Simulation summary

formula & space group & case & theory & result \\
\hline
Pt-Pd-Ni compound PtPd$_2$Ni$_5$ & Pmm2 & neutral Pd$_{Pt}$ center, relative to the pure elements, supercell of 32 atoms & DFT-r2SCAN & E$_{form}$ 0.32 eV \\
zirconium niobium carbide (ZrNb$_2$C$_2$) & Immm & (100) slab, thickness t = 9.7 Å & DFT-PBEsol & density of states N(E) averaged over approximately E$_F$ ± 0.2 eV 0.448 states/eV per atom \\
BaHOBr & Pnma & - & PBEsol+D3 & computed largest eigenvalue gap in the neighborhood of the Fermi level 4.240 eV; computed highest occupied to lowest unoccupied eigenvalue gap 4.240 eV \\
Ca-Ga-Al compound Ca$_2$Ga$_3$Al & Cm & (010) slab, thickness t = 9.0 Å & DFT-r2SCAN & γ$_{surf}$ 0.97 J/m² \\